Simulation summary

Pd3Au2Cd [C2/m, no. 12] was studied in r2SCAN meta-GGA, where its energy of formation equals -0.28 eV/atom.